Computed values

At the revPBE level, AgAl4 (space group P-6m2) (+2% biaxial strain in the (11-20) plane) shows a density of states within about 0.2 eV of the Fermi energy of 0.359 states/eV per atom.